DFT results

Formula; Functional; Remark; Reaction energy for separately adsorbed reactants and products [eV]
elementary step BH2* + * → BH* + H* on Ru(10-11); r²SCAN+rVV10//rev-vdW-DF2; not checked against measurements; -0.45
reaction Mo(CH2CHCH)Cp(CO)2* → MoCp(CO)2* + CH2CHCH* on Mo(110); rev-vdW-DF2; this method puts whole depositions too far uphill; -0.57